r2SCAN+D3(BJ)-ATM+SOC predicts that the neutral point defect V_Zr (3-fold site) in S3TeZr2 in P3m1 (24-atom host supercell) (remark: doubtful) has a density of states within about 0.4 eV of the Fermi energy of 0.364 states/eV per atom.
AM05 gives Hf3N4Ti in Pm-3m a density of states within about 0.4 eV of the Fermi energy of 0.374 states/eV per atom.
PBEsol gives a neutral Si vacancy in Zr2CSi in Pmc21 (32-atom cell) a density of states within about 0.4 eV of the Fermi energy of 0.396 states/eV per atom.
PBE gives the point defect Nb_Hf in AgHf2Sb3 in P-4m2 (substitution level 1/8) a density of states within about 0.4 eV of the Fermi energy of 0.495 states/eV per atom.
LDA predicts that the point defect Cu_Co in CoNi2Si6 in P-3m1 (substitution level 1/4) (remark: doubtful) has a density of states within about 0.4 eV of the Fermi energy of 0.266 states/eV per atom.
PBEsol gives Au5CuSn6 in P-3m1 a density of states within about 0.4 eV of the Fermi energy of 0.333 states/eV per atom.
revTPSS gives rock salt titanium mononitride a density of states within about 0.4 eV of the Fermi energy of 0.403 states/eV per atom.
LDA predicts that the neutral point defect V_Be (4-fold site) in Be2CaGe2 in P4/nmm (30-atom host supercell) has a density of states within about 0.4 eV of the Fermi energy of 0.211 states/eV per atom.
r²SCAN gives the point defect Te_S in a sheet of niobium disulphide (substitution level 1/24) a density of states within about 0.4 eV of the Fermi energy of 0.271 states/eV per atom.
LDA gives the point defect P_C (next to 6 Hf) in C3Hf2NTi2 in R-3m (x_P = 8.33%) a density of states within about 0.4 eV of the Fermi energy of 0.258 states/eV per atom.
PBE predicts that the point defect As_P (next to 4 Ir, 2 Ru and 3 Sc) in Ir2P3RuSc3 in Amm2 (x_As = 16.7%) has a density of states within about 0.4 eV of the Fermi energy of 0.455 states/eV per atom.
PBE gives the point defect Pt_Ru (site 2 of 4) in NbRu9Ta2 in Cmmm (x_Pt = 5.56%) a density of states within about 0.4 eV of the Fermi energy of 1.059 states/eV per atom.
r2SCAN+rVV10 gives FeLiP in P4/nmm a density of states within about 0.4 eV of the Fermi energy of 0.548 states/eV per atom.
r²SCAN predicts that the point defect Sc_Sr in CuSbSr in P6_3/mmc (x_Sc = 25%) has a density of states within about 0.4 eV of the Fermi energy of 0.305 states/eV per atom.
PBE gives Fe6AsP2 in P-6 a density of states within about 0.4 eV of the Fermi energy of 0.975 states/eV per atom, a spin polarization ratio near the Fermi energy of -64.09 %, a maximum local spin moment of 2.202 μB and an energy relative to the composition-weighted average of Fe2P and Fe2As in their P-62m forms of -13.19 meV atom⁻¹.
PBE gives C2MoN4Ta4W in Cm a density of states within about 0.4 eV of the Fermi energy of 0.121 states/eV per atom and an energy relative to the composition-weighted average of Ta2WCN2 and Ta2MoCN2 in their Amm2 forms of 0.249 meV atom⁻¹.
LDA predicts that NbTa2W3 in Pm has a density of states within about 0.4 eV of the Fermi energy of 0.622 states/eV per atom and an energy relative to the composition-weighted average of NbW and TaW in their Amm2 forms of -9.419 meV atom⁻¹.
GFN1-xTB (tight binding) gives P substituting for Ge (site 1 of 2) in Si3CGe2 in P3m1 (1 in 8) a density of states within about 0.4 eV of the Fermi energy of 0.128 states/eV per atom.
PBEsol predicts that the point defect N_O (site 4 of 4) in IrO8Ru3 in P2/m (x_N = 12.5%) has a density of states within about 0.4 eV of the Fermi energy of 0.597 states/eV per atom.
rSCAN predicts that NiCo2Si6 in P-3m1 has a density of states within about 0.4 eV of the Fermi energy of 0.236 states/eV per atom.
rev-vdW-DF2 gives the neutral point defect V_N in CNTi2 in R-3m (32-atom host supercell) a density of states within about 0.4 eV of the Fermi energy of 0.345 states/eV per atom.
PBE gives the neutral point defect V_N in MoN2Ta in P-3m1 (36-atom host supercell) a density of states within about 0.4 eV of the Fermi energy of 0.394 states/eV per atom.
r²SCAN gives the neutral point defect B_i in Ga3Zr in C2/m (32-atom host supercell) a density of states within about 0.4 eV of the Fermi energy of 0.273 states/eV per atom.
r2SCAN+SOC gives C2HgPbTi4 in P-6m2 a density of states within about 0.4 eV of the Fermi energy of 0.445 states/eV per atom.
PBE gives the point defect Nb_Zr (site 2 of 2) in Si2TiZr in Pmc2_1 (x_Nb = 25%) a density of states within about 0.4 eV of the Fermi energy of 0.404 states/eV per atom.
MS2 gives AgNaSc2SeTe3 in P4/mmm a density of states within about 0.4 eV of the Fermi energy of 0.265 states/eV per atom.
LDA gives the point defect Cl_Se in S2Se2SnZr in P2/m ((100) biaxial strain ε∥ = +3% (ordered-cell indexing), 12.5% Cl) a density of states within about 0.4 eV of the Fermi energy of 0.233 states/eV per atom.
PBEsol gives O substituting for N (next to 4 Hf and 2 Zr) in Hf3ZrN4 in Pm-3m (1 in 16) a density of states within about 0.4 eV of the Fermi energy of 0.295 states/eV per atom.
WC predicts that GeSi3W2 in P2/m has a density of states within about 0.4 eV of the Fermi energy of 0.157 states/eV per atom.
PBEsol gives the point defect Te_Se in SSeTi2 in Imm2 (x_Te = 25%) a density of states within about 0.4 eV of the Fermi energy of 0.359 states/eV per atom.
r²SCAN predicts that CN3Zr6 in R3 has a density of states within about 0.4 eV of the Fermi energy of 0.521 states/eV per atom.
PBEsol predicts that the neutral point defect V_N in AlAs2Ga3N2 in Cmm2 (32-atom host supercell) (remark: doubtful) has a density of states within about 0.4 eV of the Fermi energy of 0.183 states/eV per atom.